Calculated properties

## NiAl(110) + 13.0 S/nm² (adsorbed on the bare surface), simulation cell with a 0.92 nm² cross-section parallel to the surface
r2SCAN+rVV10 results
remark: a rebuilt layer, which a real surface needn't reach; from a provisional projection; r2SCAN+rVV10's magnetism here may be an artefact
average S–Al ICOHP of added S bonded to 3 Al: -4.85 eV
mean S-Al bond order (ICOBI) for added S bonded to 3 Al: 0.67